Sb vacancy in YSbS3 (P21/m) was studied in HSE06 hybrid DFT (remark: further charges may be stable), where its transition level (+/3−) above E_v equals 0.60 eV and its transition level (+/3−) below E_c equals 0.79 eV.